{"compound": "NiCs2F6", "space_group": "Fm-3m", "method": "PBEsol", "bulk modulus [GPa]": 18}
{"compound": "ordered Cs0.75Rb0.25Br", "space_group": "Pm-3m", "method": "PBE", "bulk modulus [GPa]": 11}